Computed values

We ran r²SCAN+rVV10 on AuSb3S [P21/m] and found that its density of states at the Fermi energy is 0.16 per eV per atom.

We ran r²SCAN+U on the strontium cobalt oxide Sr3Co3O8 [Cm] and found that its Co 3d orbital occupancy per atom is 6.8, its barycentre of the filled part of the Co 3d band referenced to the valence band edge Ev is -4.99 eV, its O 2p orbital occupancy per atom is 5.2 and its barycentre of the filled part of the O 2p band referenced to the valence band edge Ev is -2.75 eV.

When NbFeSn2 [I4mm] is calculated with DFT (r2SCAN), the magnetic moment per atom is 0.00 μB/atom.

We ran DFT (r2SCAN) on Ca2MgCu3Sn4 intermetallic [P-4m2] and found that its formation energy per atom is -0.33 eV/atom.